Calculated properties

r2SCAN + a Boltzmann size-effect model run on Nb₂B₃ [Cmcm, No. 63], (011) top surface, current along [100], single crystal with fully diffuse surfaces (remark: not checked against measurements; its bulk resistivity comes from a calculation that missed its lab check) finished: square-wire resistivity at 295 K (5 nm wide) = 37.4 μΩ cm, square-wire resistivity at 295 K (10 nm wide) = 24.2 μΩ cm, square-wire resistivity at 295 K (20 nm wide) = 17.6 μΩ cm
r2SCAN + a Boltzmann size-effect model run on TiPt₈ [I4/mmm, No. 139], (101) top surface, current in that plane and perpendicular to [11-1], single crystal with fully diffuse surfaces (remark: not checked against measurements; its bulk resistivity comes from a calculation that missed its lab check) finished: square-wire resistivity at 295 K (5 nm wide) = 30.5 μΩ cm, square-wire resistivity at 295 K (10 nm wide) = 21.6 μΩ cm, square-wire resistivity at 295 K (20 nm wide) = 17.0 μΩ cm
r2SCAN + a Boltzmann size-effect model run on Cu₂Cd Laves phase [P6₃/mmc, No. 194], averaged over orientations, single crystal with fully diffuse surfaces (remark: not checked against measurements; its bulk resistivity comes from a calculation that missed its lab check) finished: square-wire resistivity at 295 K (5 nm wide) = 26.1 μΩ cm, square-wire resistivity at 295 K (10 nm wide) = 16.6 μΩ cm, square-wire resistivity at 295 K (20 nm wide) = 11.6 μΩ cm, square-wire resistivity at 295 K (50 nm wide) = 8.70 μΩ cm
r2SCAN+SOC + a Boltzmann size-effect model run on osmium [P6₃/mmc, No. 194], averaged over orientations, single crystal with fully diffuse surfaces (remark: not checked against measurements) finished: square-wire resistivity at 295 K (5 nm wide) = 20.6 μΩ cm, square-wire resistivity at 295 K (10 nm wide) = 14.3 μΩ cm, square-wire resistivity at 295 K (20 nm wide) = 11.2 μΩ cm, square-wire resistivity at 295 K (50 nm wide) = 9.47 μΩ cm